First-principles data

## tetragonal SnPd5Te [P4/mmm, tetragonal]
r2SCAN meta-GGA results
unscreened Drude plasma energy: 4.94 eV
localized surface plasmon resonance quality factor −ε_1/ε_2 at 633 nm: 0.59
solar absorptivity of the opaque material: 38 %
T_vis of a 10 nm film: 33 %
width of the photon-energy range with hyperbolic dispersion: 0.00 eV
⟨ε_2^inter⟩ (800–2500 nm): 33

## hexagonal Ga3In3AuGe2 [P-62m, hexagonal]
r2SCAN meta-GGA results
unscreened Drude plasma energy: 6.21 eV
smallest principal Drude plasma energy ħω_p: 5.97 eV
energy of the lowest plasmon mode: 13.44 eV
localized surface plasmon resonance quality factor −ε_1/ε_2 at 633 nm: 0.99
solar absorptivity of the opaque material: 19 %
T_vis of a 10 nm film: 10 %